First-principles data

* bare β-Si3N4(0001), C atom (bonded to H and C, and to Si of the surface) of intact adsorbed dicobalt hexacarbonyl tert-butylacetylene, coverage 0.67 per nm²: r2SCAN on r2SCAN+rVV10 geometries (remark: the surface is metastable, as it has a lower form; partly dissociated, with a bond stretched by over 18%; at best metastable, as a reacted form is lower; a bond of the surface opens) Bader charge of C (ground state) -0.85 e, Bader charge of C (with the core hole, counting its charge) -1.60 e, adsorbate's gain of Bader electrons with the core hole (which overstates the charge transfer) 0.40
* clean TiN(100) slab, surface Ti atom (bonded to 5 N, and to B of the adsorbate; 0.1 Å below the adsorbate-free surface's top heavy atom) beside the adsorbed product of the step BCl3 → BCl2* + Cl*, coverage 0.86 per nm²: r2SCAN ΔSCF on r2SCAN+rVV10 geometries (remark: its lab check passed, but had no case like this; the product may have lower forms) core-level Ti 2p3/2 binding-energy shift (relative to the substrate's own line) -0.05 eV, initial-state part of the Ti 2p3/2 shift (relative to the substrate's own line) -0.22 eV, final-state (screening) part of the Ti 2p3/2 shift (relative to the substrate's own line) 0.17 eV
* gas-phase dissociative electron attachment e⁻ + As(NH2)(NHtBu)2 → As(NHtBu)2 + NH2⁻: r2SCAN-D4//ωB97X-D3(BJ) (remark: not checked against measurements) thermochemical threshold energy at 0 K 2.20 eV
* Pb adatom on Cu(100): r2SCAN+rVV10 distance to the nearest Cu atom (at its lowest site) 2.68 Å, height above the clean surface's outermost atom (at its lowest site) 1.98 Å, Bader charge (at its lowest site) 0.28 e, magnitude of its Hirshfeld spin moment (at its lowest site) 0.00 μB
* Ge-I, palladium on a lattice site (PdGe), in its lowest form at each charge: DD-r2SCAN (remark: the spin is unsure) relaxation volume (charge -1, Fermi level at the valence band top) -0.3 Å³, relaxation volume (charge -1, Fermi level at the conduction band bottom) -8.0 Å³, slope of the formation energy with tensile biaxial strain in the (001) plane (charge -1, Fermi level at the valence band top, minimum over orientations) -103 meV/%, slope of the formation energy with tensile biaxial strain in the (001) plane (charge -1, Fermi level at the valence band top, maximum over orientations) 54 meV/%, slope of the formation energy with tensile strain under uniaxial stress along [110] (charge -1, Fermi level at the valence band top, minimum over orientations) -98 meV/%, slope of the formation energy with tensile strain under uniaxial stress along [110] (charge -1, Fermi level at the valence band top, maximum over orientations) 27 meV/%
* elementary step RuCl2(CO)3* → RuCl(CO)3* + Cl* on H-covered Ru(0001) with 9.8 preadsorbed H atoms per nm², 1.02 nm² cell: optB88-vdW//rev-vdW-DF2 (remark: the same calculation in rev-vdW-DF2 missed its lab check on clean surfaces' barriers) activation barrier from the adsorbed reactant 0.09 eV, energy of the transition state relative to the gas-phase reactant -3.47 eV, energy of the transition state less that on the clean surface, both relative to the gas 1.24 eV
* ferroelectric Pca2_1 Hf0.5Zr0.5O2(001) film sandwiched between N-terminated TiN(111) electrodes under short-circuit conditions, 8 cation planes thick, ordered alloy, rock-salt TiN strained to fit the film, abrupt single-domain model, polarization counted from cubic fluorite, with 1/2 H added for each outermost cation at its top interface, polarized toward the top interface: TASK on r2SCAN+rVV10 geometries (remark: not checked against measurements; an electrode reconstructed; an electrode reconstructed in the reference capacitor) shift of the top interface's electron barrier from the stoichiometric interface's -0.38 eV
* ZnO, substitutional potassium on the zinc site, charge 0, spin 1/2, about Cs symmetry, nucleus: Zn with 4 O at 1.96 to 1.99 Å, 3.34 Å from the atom with the most spin, mean of 2 alike: DD-PBE0 on HSE06 geometries net spin on the atom (in its Voronoi cell) -0.001 electrons
* the aqueous cleavage of the Si-O bond of Si(CH2CH2CF3)(CH3)2-OSiH3 (a cluster model of a silylated oxide or low-k film) by HF2⁻, 3 further explicit waters, etchant at 1 mol/L, associative path: ωB97M-V/C-PCM//B3LYP-D4 (remark: this method missed its lab check; the change with temperature is unreliable) log10 of the Eyring rate per bond in s⁻¹ (80 °C, 1 mol/L of etchant) -2.1
* α-quartz SiO2, hafnium–sulfur complex (HfSi–SO), charge -1, spin 1/2, about C1 symmetry, nucleus: O with 2 Si at 1.60 to 1.64 Å, 3.46 Å from the atom with the most spin: PBEsol on HSE06 geometries (remark: this charge is never the stable one) isotropic ¹⁷O hyperfine coupling a -100 MHz, axial ¹⁷O hyperfine coupling b (A∥ = a + 2b) -3.60 MHz, quadrupole coupling eQVzz/h of ¹⁷O -4.96 MHz, net spin on the atom (in its Voronoi cell) 0.067 electrons
* 4H-SiC, sulfur–vacancy complex (SC–VC), on the hexagonal site of C and the quasi-cubic site of C, net spin 0 μB at charge +2 and 1 μB at charge +1: HISS + one-dimensional multiphonon theory with HSE06 coupling (remark: such values missed their lab check badly, and real capture can be far faster) direct multiphonon capture cross-section at 300 K (hole capture at charge +1) 1e-21 cm²
* Pb2ZrTiO6 (R3m), Se on O's site, on the 9b site with 1 Ti + 1 Zr neighbours at a mean 2.05 Å: r²SCAN Bader charge of the Se atom (defect charge +6) 1.40 e, Bader charge of the Se atom (defect charge 0) -0.99 e
* interstitial H near the interface of SiO2 on relaxed Si0.25Ge0.75(001), 1.0 Å into the amorphous SiO2 from interface 2, bonded to 1 Ge + 1 Si at charge +1, bonded to 1 Si at charge -1: HSE (remark: one site in one model) net spin moment (charge state +1) 0.00 μB, length of the H atom's shortest bond, to Si (charge state +1) 1.526 Å, intrinsic atomic orbital (IAO) charge of the H atom (charge state +1) -0.15 e
* an antiparallel bilayer of Bi2Se3 sliding from AbCaB CbAcB to AbCaB AcBaC stacking, sites lettered from the bottom, anions in capitals: DFT-LDA (remark: not checked against measurements; the LDA lacks long-range dispersion) interlayer binding energy 15.35 meV/Å²
* periclase (MgO), boron–vacancy complex (BMg–VO), charge +2, Cs symmetry, local vibrational mode: the 2nd highest of 4: PBEsol at r2SCAN's lattice (remark: its lab check passed, but had no case like this) harmonic wavenumber 1122 cm-1
* the reaction MoOI3* → MoOI2* + I* on Si-terminated Mo5Si3(110): optB88-vdW//rev-vdW-DF2 (remark: the same calculation in rev-vdW-DF2 missed its lab check; the barrier may be too low, as DFT didn't follow the whole path) activation barrier from the adsorbed reactant 0.24 eV
* non-crystalline In–Ga–Zn oxide with [In]:[Ga]:[Zn] = 3:2:1, Ga atom (bonded to 4 O; 3.30 Å from the defect) at interstitial H (charge -1; as H on metal; nearest metals Ga at 1.7 Å, In at 2.1 Å, In at 2.1 Å, In at 2.9 Å and Ga at 3.2 Å): r²SCAN (remark: such values missed their lab check; a learned potential made the glass; usually not the lowest form at this charge) quadrupole coupling C_Q of ⁷¹Ga 18.0 MHz, field-gradient asymmetry η 0.24
* Cl2 on amorphous Al2O3 with fluorine at 7.2 per nm², coverage 0.90 per nm², intact: rev-vdW-DF2//r2SCAN+rVV10 (remark: not checked against measurements; one small patch, and a learned potential made the glass; the surface is metastable, as it has a lower form) adsorption energy (negative if bound) -0.45 eV
* interstitial H in amorphous In-Ge-O with an In/Ge atomic ratio of 5/1, mean over samples, Fermi level at the conduction band minimum, against ½H2: HSE06 (relaxed in HSE06) (remark: a learned potential made the glass; the activation energy is too high, to judge by measurements on In-Ga-Zn oxides) lowest formation energy plus long-range migration barrier (charge +1) -0.19 eV
* InAlP2 (space group P-4m2) in which Be replaces 3.12% of the Al atoms (3.4×10²⁰ cm⁻³), ordered alloy, periodic array of neutral dopants, at the undoped r2SCAN lattice, no spin-orbit coupling: TASK on r2SCAN geometries (remark: not checked against measurements) shift of the valence band edge on doping (aligned at the host's cores) 0.054 eV, spectral weight kept by the valence band edge 97 %, share of the valence band edge on Be 0.3 %, shift of the conduction band edge on doping (aligned at the host's cores) 0.036 eV, spectral weight kept by the conduction band edge 100 %, share of the conduction band edge on Be 0.2 %
* an intermediate of the gas-phase oxidative addition RuH2(PF3)3 + SiH4 → RuH3(SiH3)(PF3)3, singlet, with both the old and the new bonds: PBE0-D3(BJ)//ωB97X-D3(BJ) (remark: not checked against measurements) enthalpy at 298 K relative to the separated reactants -128.8 kJ/mol
* pristine W(110) slab, band of the symmetric Mo-C stretch of C bonded to Mo and O (one mode per cell) at the reacting site after the step Mo(CO)6 → Mo(CO)5* + CO*, 1.1 nm² cell: r2SCAN+rVV10 (remark: not checked against measurements; the product may have lower forms) infrared intensity (per cell, field normal to the surface) 4.6 km/mol
* pristine cobalt (0001) substrate, C atom (bonded to 3 H and Al) of intact adsorbed AlMe2Cl, coverage 1.19 per nm²: r2SCAN on r2SCAN+rVV10 geometries (remark: partly dissociated, with a bond stretched by over 18%; at best metastable, as a reacted form is lower; the hole is probably overscreened in this small cell) Bader charge of C (with the core hole, counting its charge) -1.35 e, adsorbate's gain of Bader electrons with the core hole (which overstates the charge transfer) 0.69
* elementary step CH2CCH* + * → CH2* + CHC* on Al-terminated NiAl(100): optB88-vdW//rev-vdW-DF2 (remark: not checked against measurements) reaction energy (each species adsorbed separately) 0.20 eV